[PBEsol+DMFT] Ta₂MoN₃ (space group P-6m2, #187): largest lasting moment of a d shell in the paramagnet = 0.111 μB, largest instantaneous moment of a d shell = 1.674 μB
[DFT (r2SCAN)] FeCo₂Ni₂(0001) surface (space group R-3m, #166), t_film = 10.1 Å: work function = 5.14 eV
[hybrid DFT (HSE06)] UB2 (space group P6/mmm), neutral O interstitial, 36-atom cell, U-rich (remark: doubtful: it includes the strain energy of another functional's geometry): formation energy = 0.10 eV
[DFT (PBEsol)] MoB (space group P2₁/m, #11): calculated band gap = 0.00 eV; vs measured: MoB (phase not stated): band gap = 0 eV (a metal, no gap)
[r2SCAN+D3(BJ)] Hf₂Pt₃S₇Se₃ (space group Cm, #8): lattice constant a = 22.52 Å, lattice constant b = 3.610 Å, lattice constant c = 8.131 Å, density = 7.232 g/cm³, mean distance to the nearest neighbour = 2.450 Å, β of the conventional cell = 102.9 °
[DFT (PBEsol)] Ba₄HfO₆ (space group R-3c, #167), Sb incorporated on the Hf sublattice (Sb_Hf), 1 out of 4: net spin moment of the cell = 1 μB, largest spin moment on one atom = 0.178 μB
[DFT (r2SCAN)] Sc₄IrBi₂(100) surface (space group I4/mcm, #140), t_film = 11.0 Å: work function = 3.89 eV
[DFT (PBEsol)] TiPt₉Pd₂ (space group P4/mmm, #123), neutral antisite Ti on the Pt sublattice (Ti_Pt) (site 1 of 4), pure-element reservoirs, 24-atom supercell: formation energy = -0.94 eV